formula, theory, remark, result
"a-AlYOxNy (Al:Y = 53:47, O:N = 65:35)", r2SCAN with HSE06's shift, a learned potential made the glass, theoretical E_Tauc 3.88 eV; refractive index at 633 nm 2.030
amorphous Sb45Se55, r2SCAN with HSE06's shift, "a learned potential made the glass; this method failed a lab check: Tauc gap, between like materials", theoretical E_Tauc 1.12 eV
amorphous 47HfO2·42ZrO2·11TiO2, r2SCAN with HSE06's shift, a learned potential made the glass, theoretical E_Tauc 4.40 eV; refractive index at 633 nm 2.199
"a-AlSiYOxNy (Al:Si:Y = 63:24:13, O:N = 59:41)", r2SCAN with HSE06's shift, a learned potential made the glass, theoretical E_Tauc 4.63 eV; refractive index at 633 nm 1.891
a-Hf₀.₈₈Mg₀.₀₇Nb₀.₀₅O₁.₉₅₅, r2SCAN with HSE06's shift, a learned potential made the glass, theoretical E_Tauc 4.86 eV; refractive index at 633 nm 2.085
a-Sn₀.₁₄Ge₀.₃₂S₀.₅₄, r2SCAN with HSE06's shift, "a learned potential made the glass; this method failed a lab check: Tauc gap, between like materials", theoretical E_Tauc 1.41 eV
a-Sn₀.₁₅Ga₀.₁₁Te₀.₇₄, r2SCAN with HSE06's shift, "a learned potential made the glass; this method failed a lab check: Tauc gap, between like materials", theoretical E_Tauc 0.272 eV
a-Si₀.₁₇Te₀.₈₃, r2SCAN with HSE06's shift, "a learned potential made the glass; this method failed a lab check: Tauc gap, between like materials", theoretical E_Tauc 0.721 eV
a-As₀.₄Te₀.₃₁Se₀.₂₉, r2SCAN with HSE06's shift, "a learned potential made the glass; this method failed a lab check: Tauc gap, between like materials", theoretical E_Tauc 0.992 eV
amorphous B38Zn29Al24Zr9 oxide, r2SCAN with HSE06's shift, a learned potential made the glass, theoretical E_Tauc 5.29 eV; refractive index at 633 nm 1.741
a-Ta₀.₆₆Si₀.₂₆Nb₀.₀₈O₂.₃₇, r2SCAN with HSE06's shift, a learned potential made the glass, theoretical E_Tauc 4.69 eV; refractive index at 633 nm 1.941
a-Hf₀.₅La₀.₃₈Al₀.₁₂O₁.₇₅, r2SCAN with HSE06's shift, a learned potential made the glass, theoretical E_Tauc 5.49 eV; refractive index at 633 nm 2.031
a-Ge₀.₄₃Sb₀.₂Te₀.₁₉Se₀.₁₈, r2SCAN with HSE06's shift, "a learned potential made the glass; this method failed a lab check: Tauc gap, between like materials", theoretical E_Tauc 0.349 eV
a-Ge₀.₃₃Si₀.₀₈Se₀.₂₉S₀.₃, r2SCAN with HSE06's shift, "a learned potential made the glass; this method failed a lab check: Tauc gap, between like materials", theoretical E_Tauc 1.58 eV
amorphous Al31P27B26Si16 oxide, r2SCAN with HSE06's shift, a learned potential made the glass, theoretical E_Tauc 7.30 eV; refractive index at 633 nm 1.492
a-Nb₀.₆₇Ta₀.₃₃O₂.₅, r2SCAN with HSE06's shift, a learned potential made the glass, theoretical E_Tauc 4.18 eV